Q: What does HSE06 give for missing oxygen atom in amorphous Ga-Zn oxide with an Ga-to-Zn atomic ratio of 5:1 (EF at the CBM, referenced to ½O2) (remark: a learned potential made the glass; not checked against measurements)?
A: The spread (σ) between samples of the formation energy at the lowest-energy site, charge state +2 is 0.21 eV.